Calculated properties

formula, space group, functional, result
PaIBr2, "Imm2, orthorhombic", r²SCAN+rVV10, Pa-projected spin moment magnitude from a calculation with spin-orbit coupling 1.45 Bohr magnetons
KIn2PuBr6, R3, r²SCAN+U, Pu-projected spin moment magnitude from a calculation with spin-orbit coupling 4.64 Bohr magnetons; spin contribution to the total magnetic moment with SOC 4.86 μB per formula unit
RaOsO3, P63/mmc, r2SCAN, Os-projected spin moment magnitude from a calculation with spin-orbit coupling 0.52 Bohr magnetons
In3UI7, "P1, triclinic", r²SCAN+U, U-projected spin moment magnitude from a calculation with spin-orbit coupling 1.99 Bohr magnetons; spin contribution to the total magnetic moment with SOC 1.90 μB per formula unit
Rb4PaNp3Te8, "R-3m, rhombohedral", r²SCAN+rVV10, Pa-projected spin moment magnitude from a calculation with spin-orbit coupling 1.26 Bohr magnetons; Np-projected spin moment magnitude from a calculation with spin-orbit coupling 3.76 Bohr magnetons; spin contribution to the total magnetic moment with SOC 13.54 μB per formula unit
Cu2Cr3TaS8, "Pmma, orthorhombic", r2SCAN, Cr-projected spin moment magnitude from a calculation with spin-orbit coupling 2.74 Bohr magnetons
Fr2RaU2O7, "I4/mmm, tetragonal", r²SCAN+U, U-projected spin moment magnitude from a calculation with spin-orbit coupling 0.80 Bohr magnetons
BaPdPuSe3, "Cmcm, orthorhombic", r²SCAN+rVV10, Pd-projected spin moment magnitude from a calculation with spin-orbit coupling 0.27 Bohr magnetons; Pu-projected spin moment magnitude from a calculation with spin-orbit coupling 4.25 Bohr magnetons
Ta2CoAl3, R-3m, r2SCAN, Ta-projected spin moment magnitude from a calculation with spin-orbit coupling 0.15 Bohr magnetons; Co-projected spin moment magnitude from a calculation with spin-orbit coupling 1.16 Bohr magnetons
ThV2O6, "C2/m, monoclinic", r²SCAN+U, V-projected spin moment magnitude from a calculation with spin-orbit coupling 0.81 Bohr magnetons; spin contribution to the total magnetic moment with SOC 2.00 μB per formula unit
La2YBi2, "P4/mbm, tetragonal", r²SCAN+rVV10, La-projected spin moment magnitude from a calculation with spin-orbit coupling 0.21 Bohr magnetons
Ra2ScCmO6, Fm-3m, r2SCAN, Cm spin moment magnitude (with SOC) 4.79 Bohr magnetons; spin contribution to the total magnetic moment with SOC 4.84 μB per formula unit
Pb2TcF8, "C2/m, monoclinic", r2SCAN, Tc-projected spin moment magnitude from a calculation with spin-orbit coupling 1.70 Bohr magnetons
RaYb2F8, "C2/m, monoclinic", r2SCAN, Yb-projected spin moment magnitude from a calculation with spin-orbit coupling 0.89 Bohr magnetons; spin contribution to the total magnetic moment with SOC 1.84 μB per formula unit
CoNiPt2, "P4/mmm, tetragonal", r2SCAN, Co-projected spin moment magnitude from a calculation with spin-orbit coupling 2.21 Bohr magnetons; Ni-projected spin moment magnitude from a calculation with spin-orbit coupling 0.98 Bohr magnetons; Pt-projected spin moment magnitude from a calculation with spin-orbit coupling 0.40 Bohr magnetons; spin contribution to the total magnetic moment with SOC 3.79 μB per formula unit
TlGa2NpBr6, "P21/c, monoclinic", r²SCAN+U, Np-projected spin moment magnitude from a calculation with spin-orbit coupling 3.65 Bohr magnetons; spin contribution to the total magnetic moment with SOC 3.88 μB per formula unit
Hf2RuGa2, P4/mbm, r2SCAN, Ru-projected spin moment magnitude from a calculation with spin-orbit coupling 0.34 Bohr magnetons; spin contribution to the total magnetic moment with SOC 0.23 μB per formula unit
K2AgPuCl8, P-1, r²SCAN+U, Ag-projected spin moment magnitude from a calculation with spin-orbit coupling 0.37 Bohr magnetons; Pu-projected spin moment magnitude from a calculation with spin-orbit coupling 3.65 Bohr magnetons
TaMnIrPt, "Pmmm, orthorhombic", r2SCAN, Ta-projected spin moment magnitude from a calculation with spin-orbit coupling 0.40 Bohr magnetons; Mn-projected spin moment magnitude from a calculation with spin-orbit coupling 3.36 Bohr magnetons; spin contribution to the total magnetic moment with SOC 2.88 μB per formula unit
PbScPuO6, "P-31c, trigonal", r²SCAN+U, Pu-projected spin moment magnitude from a calculation with spin-orbit coupling 1.14 Bohr magnetons
K2TlTiBr6, "P-1, triclinic", r²SCAN+U+rVV10, Ti-projected spin moment magnitude from a calculation with spin-orbit coupling 0.89 Bohr magnetons; spin contribution to the total magnetic moment with SOC 1.00 μB per formula unit
Sc5Sn2Sb2, "Cmce, orthorhombic", r2SCAN, Sc-projected spin moment magnitude from a calculation with spin-orbit coupling 0.15 Bohr magnetons; spin contribution to the total magnetic moment with SOC 1.20 μB per formula unit
Ba3NpZr2O9, "P-3m1, trigonal", r2SCAN, Np-projected spin moment magnitude from a calculation with spin-orbit coupling 2.42 Bohr magnetons
RhPd15Bi4, "P4/mmm, tetragonal", r2SCAN, Rh-projected spin moment magnitude from a calculation with spin-orbit coupling 1.13 Bohr magnetons
Ca2NiMnCm2O8, "Cm, monoclinic", r²SCAN+U, Ni-projected spin moment magnitude from a calculation with spin-orbit coupling 1.61 Bohr magnetons; Mn-projected spin moment magnitude from a calculation with spin-orbit coupling 2.66 Bohr magnetons; Cm spin moment magnitude (with SOC) 6.13 Bohr magnetons
ScCrTaO6, "P42nm, tetragonal", r²SCAN+U, Cr-projected spin moment magnitude from a calculation with spin-orbit coupling 1.78 Bohr magnetons; spin contribution to the total magnetic moment with SOC 2.00 μB per formula unit
CrPd2Pt8, "C2/m, monoclinic", r2SCAN, Cr-projected spin moment magnitude from a calculation with spin-orbit coupling 2.90 Bohr magnetons
Ba2NpAmO6, "C2/m, monoclinic", r²SCAN+U, Np-projected spin moment magnitude from a calculation with spin-orbit coupling 1.87 Bohr magnetons; Am-projected spin moment magnitude from a calculation with spin-orbit coupling 5.00 Bohr magnetons; spin contribution to the total magnetic moment with SOC 7.71 μB per formula unit
Rb3NaU3Te8, "R-3m, rhombohedral", r²SCAN+rVV10, U-projected spin moment magnitude from a calculation with spin-orbit coupling 2.04 Bohr magnetons
BaV2SbO8, "P-3, trigonal", r²SCAN+U, V-projected spin moment magnitude from a calculation with spin-orbit coupling 0.21 Bohr magnetons; spin contribution to the total magnetic moment with SOC 0.85 μB per formula unit
PuHF, "P4/nmm, tetragonal", r2SCAN, Pu-projected spin moment magnitude from a calculation with spin-orbit coupling 4.51 Bohr magnetons; spin contribution to the total magnetic moment with SOC 5.79 μB per formula unit
Hg2CdMnO6, P-1, r²SCAN+U, Mn-projected spin moment magnitude from a calculation with spin-orbit coupling 0.84 Bohr magnetons